Q: What does r²SCAN+rVV10 give for neptunium antimonide (NpSb) in P4/mmm?
A: The states at the Fermi level is 0.71 per eV per atom.

Q: What does r2SCAN give for manganese tin germanide (Mn₃Sn₂Ge) in P6/mmm?
A: The states at the Fermi level is 0.38 per eV per atom.

Task: estimate the r2SCAN result for platinum arsenide (Pt₂As) in P6₃/mmc.
Answer: states at the Fermi level 0.31 per eV per atom

Q: What does r2SCAN give for the Ti-V-Al compound TiVAl₆ in P4/mmm?
A: The states at the Fermi level is 0.32 per eV per atom.

Q: What does r2SCAN give for the Li-Tl compound Li₂Tl in Cmcm?
A: The states at the Fermi level is 0.27 per eV per atom.

Task: estimate the r2SCAN result for the La-Pt-Au compound LaPt₃Au₉ in C2/m.
Answer: states at the Fermi level 0.26 per eV per atom

Q: What does r2SCAN give for the La-Mg-Pd compound La₃MgPd₁₂ in P4/mmm?
A: The states at the Fermi level is 0.47 per eV per atom.

Q: What does r2SCAN give for calcium manganese copper arsenide (Ca₂MnCu₃As₄) in P4̄m2?
A: The states at the Fermi level is 0.13 per eV per atom.

Task: estimate the r²SCAN+rVV10 result for the Sr-Ir compound SrIr in R3̄m.
Answer: states at the Fermi level 0.73 per eV per atom

Q: What does r2SCAN give for bismuth platinum selenide (BiPtSe) in P2₁3?
A: The states at the Fermi level is 0.47 per eV per atom.

Task: estimate the r2SCAN result for the Ti-Ta-Mo compound TiTaMo in Cmcm.
Answer: states at the Fermi level 0.99 per eV per atom

Q: What does r2SCAN give for lithium silver germanide (Li₂AgGe) in R3̄m?
A: The states at the Fermi level is 0.14 per eV per atom.

Task: estimate the r2SCAN result for Y3CuAu2Cd2In in Amm2.
Answer: states at the Fermi level 0.65 per eV per atom

Q: What does r2SCAN give for Zr2TcRu in Fm-3m?
A: The states at the Fermi level is 0.41 per eV per atom.

Task: estimate the r2SCAN result for the Au-Zn-Al compound Au₃ZnAl in Cmcm.
Answer: states at the Fermi level 0.23 per eV per atom

Task: estimate the r2SCAN result for hafnium cobalt boride (HfCo₃B₂) in P6/mmm.
Answer: states at the Fermi level 0.33 per eV per atom

Q: What does r2SCAN give for the Ca-Mg-Cu-Ga compound Ca₂Mg₃Cu₂Ga in Cm?
A: The states at the Fermi level is 0.34 per eV per atom.

Q: What does r²SCAN+rVV10 give for Y4InSe3 in Cmmm?
A: The states at the Fermi level is 0.39 per eV per atom.

Q: What does r2SCAN give for Y₃SiS₂ in P3̄m1?
A: The states at the Fermi level is 0.29 per eV per atom.

Task: estimate the r2SCAN result for TiV4S8 in P63/mmc.
Answer: states at the Fermi level 0.26 per eV per atom

Task: estimate the r2SCAN result for C15 NbCo₂ in Fd3̄m.
Answer: states at the Fermi level 0.69 per eV per atom

Q: What does r2SCAN give for the Mg-Cu-In compound MgCuIn₃ in P2₁/c?
A: The states at the Fermi level is 0.30 per eV per atom.

Task: estimate the r2SCAN result for chromium palladium hydride (CrPd₃H) in Pm3̄m.
Answer: states at the Fermi level 0.58 per eV per atom

Q: What does r²SCAN+rVV10 give for yttrium indium hafnium telluride (Y₃In₃HfTe₈) in R3̄m?
A: The states at the Fermi level is 0.054 per eV per atom.